Calculated properties

Calculations on Ga/Nb co-doped tetragonal ZrO₂ (P42/nmc) with 12.5% Ga and 12.5% Nb on the cation sites (zero external stress, random alloy modelled by one Zr₂₄Ga₄Nb₄O₆₄ SQS) with r2SCAN (remark: the same calculation in r2SCAN+rVV10 missed its lab check; the tetragonal cell is distorted, and is tetragonal only on average; the cell is held, and may deform if free; linear only in small fields) yield a mean static permittivity (at fixed strain) of 50.4, a lowest principal static permittivity (at fixed strain) of 19.0, a middle principal static permittivity (at fixed strain) of 58.3 and a highest principal static permittivity (at fixed strain) of 73.8.
With r2SCAN, we obtain for polar orthorhombic (Pca21) ZrO2 with Be on 3.12% of the cation sites and compensating vacancies on 1.56% of the O sites ((001) film at 0% biaxial strain, one quasi-random Zr31BeO63 cell) (remark: not checked against measurements) a mean static permittivity (at fixed strain) of 27.8, a static permittivity normal to the film (at fixed strain) of 32.5, a mean optical permittivity of 4.94, a static permittivity along the long axis a (at fixed strain) of 22.3, a static permittivity along b (at fixed strain) of 28.4 and a static permittivity along the polar axis c (at fixed strain) of 32.5.
Calculations on perovskite-type SrTiO₃ in which lanthanum replaces 1 of the strontium atoms and aluminum replaces 1 of the titanium atoms in 4 formula units (lowest-energy ordering identified, epitaxial (001) film strained biaxially by +3%, P1, axes apc ≤ bpc, single-domain state at T = 0 K, strain held fixed) with PBEsol (remark: the same calculation in r2SCAN+rVV10 missed its lab check; for one orientation of the dopants; the cell is polar, so this may be a frozen ferroelectric's response; omits the quantum motion that keeps real SrTiO3 non-polar) yield a mean static permittivity of 69.6, a static permittivity normal to the film of 48.3, a static permittivity along a of 73.3, a static permittivity along b of 87.2 and a static permittivity along c of 48.3.
With PBEsol, we obtain for monoclinic ZrO₂, space group P21/c, doped with scandium (6.25% of cation sites) and containing 1.56% compensating oxygen vacancies (in-plane lattice fixed to the polar phase's (001) plane at +2% biaxial strain, most stable orientation of this phase, one Zr₃₀Sc₂O₆₃ special quasirandom structure) (remark: not checked against measurements) a mean static permittivity (at fixed strain) of 20.1, a static permittivity normal to the film (at fixed strain, with its long axis in the film's plane and its twofold axis in the film's plane) of 22.5, a mean optical permittivity of 5.23, a lowest principal static permittivity (at fixed strain) of 17.3, a middle principal static permittivity (at fixed strain) of 20.5 and a highest principal static permittivity (at fixed strain) of 22.5.